When hexagonal DyCo3B2 (space group P6/mmm) is calculated with PBE, the elastic shear modulus is 125 GPa and the tensile modulus is 313 GPa. We ran r2SCAN+U on rhombohedral Mn2Pt3O8 (space group R-3m) and found that its magnetic moment is 0.00 μB/atom.